DFT results

Calculations on Ti substituting for Al at the Σ3 (112)[1-10] symmetric tilt grain boundary in CsCl-type NiAl (one solute atom per 0.80 nm²) with RPBE (remark: not checked against measurements) yield a lowest segregation energy, referenced to a substitutional site in bulk NiAl (negative values favour segregation) of -0.05 eV.